1. Fm-3m CdF2(111) on F-43m GaP(111)B, fit 2: r2SCAN+rVV10 work of separation 0.824 J/m², shortest distance across 2.02 Å, interface dipole -0.433 eV
2. Pd4InSn(011) slab [Pmc21]: DFT-r2SCAN surface energy 1.28 J/m²
3. CaF2(110) (Fm-3m) contacted by Mo(110) (Im-3m), fit 2: r2SCAN+rVV10 with HSE06 band edges (remark: this method failed a lab check: a barrier's change between two metals on one substrate) electron barrier 3.27 eV, hole barrier 6.22 eV
4. Al2O3(0001) (R-3c)/InSb(111)A (F-43m) interface: r2SCAN+rVV10 work of separation 0.998 J/m², shortest distance across 2.38 Å, interface dipole 0.209 eV
5. TiN(100) (Fm-3m)/CaSe(100) (Fm-3m) interface: r2SCAN+rVV10 shortest distance across 3.04 Å, interface dipole 0.383 eV
6. YMgPt [P-62m], (10-10) surface: DFT-r2SCAN work function 3.13 eV
7. P63mc BeO(10-10) on Pnma BeAl2O4(100): r2SCAN+rVV10 with HSE06 band edges valence offset (film less substrate) -1.40 eV, conduction offset (film less substrate) -0.213 eV
8. Ta3Ru [P4/mmm], partner: MgO(001): DFT-r2SCAN work of adhesion to MgO(001) by r2SCAN 0.74 J/m², wetting ratio with MgO(001) by r2SCAN 0.13, energy of the interface with MgO(001) by r2SCAN 3.26 J/m²
9. MoO2(100) (P42/mnm)/AlN(10-10) (P63mc) interface, fit 2: r2SCAN+rVV10 (remark: this method failed a lab check: work of separation) work of separation 2.59 J/m²
10. ScPt(110) (Pm-3m)/TiO2(110) (P42/mnm) interface: r2SCAN+rVV10 (remark: this method failed a lab check: work of separation) work of separation 1.89 J/m²
11. BiVO4(010) (C2/c) on Bi2TeO6(010) (Cmce): r2SCAN+rVV10 with HSE06 band edges valence offset (film less substrate) 0.526 eV, conduction offset (film less substrate) 0.699 eV
12. TiN(001) on CaF2(110) (fluorite structure): r2SCAN+rVV10 (remark: this method failed a lab check: a work of adhesion's change between two substrates) work of separation 0.840 J/m², work of adhesion (at most twice the metal's surface energy) 0.843 J/m², contact angle 122 degrees